crystal, case, method, remark, 0 K thermochemical threshold energy [eV]
the gas-phase dissociative ionization e⁻ + Cu(hfac)(vtms) → Cu(hfac) + SiMe3(vinyl)⁺ + 2 e⁻, "hfac: hexafluoroacetylacetonato, vtms: vinyltrimethylsilane", PBE0-D3(BJ)//ωB97X-D3(BJ), not checked against measurements, 10.80
gas-phase dissociative ionization e⁻ + B(OiPr) → B + OiPr⁺ (rearranged) + 2 e⁻, -, CCSD(T)//ωB97X-D3(BJ), not checked against measurements, 11.95
the gas-phase dissociative electron attachment e⁻ + tBuCl → tBu + Cl⁻, parent molecule: tert-butyl chloride, B2GP-PLYP-D3(BJ)//ωB97X-D3(BJ), not checked against measurements, 0.00
the gas-phase dissociative electron attachment e⁻ + SiHFClI → SiHFCl⁻ + I, -, CCSD(T)//ωB97X-D3(BJ), not checked against measurements, 1.16
gas-phase negative ion formation via e⁻ + TaCl₅(PH₃) → TaCl₄(PH₃)⁻ + Cl, -, r2SCAN-D4//ωB97X-D3(BJ), not checked against measurements, 1.90
the gas-phase ion-pair formation e⁻ + SiF2(NHMe) → SiF(NHMe)⁺ + F⁻ + e⁻, -, r2SCAN-D4//ωB97X-D3(BJ), not checked against measurements, 10.23
gas-phase negative ion formation via e⁻ + SbClBr → SbBr⁻ + Cl, -, PBE0-D3(BJ)//ωB97X-D3(BJ), not checked against measurements, 1.67
ion-pair production in the gas phase (e + CBrI₂ → CBrI⁺ + I⁻ + e), -, PBE0-D3(BJ)//ωB97X-D3(BJ), not checked against measurements, 7.35
gas-phase reaction e + MoO₂H₂ → MoO₂H⁺ + H + 2e with rearrangement of the fragment ion, -, PBE0-D3(BJ)//ωB97X-D3(BJ), not checked against measurements, 10.82
gas-phase DEA reaction BH₂I + e⁻ → BHI + H⁻, -, ωB97M-V//ωB97X-D3(BJ), not checked against measurements, 3.71
gas-phase dissociative electron attachment e⁻ + GaEtCl2 → GaCl2⁻ + C2H5, -, B2GP-PLYP-D3(BJ)//ωB97X-D3(BJ), not checked against measurements, -0.02
the gas-phase dissociative electron attachment e⁻ + RuF3Cl → RuF3 + Cl⁻, -, CCSD(T)//ωB97X-D3(BJ), not checked against measurements; some of this molecule's thresholds have a large triples correction; a ground state's spin is unsure, -1.12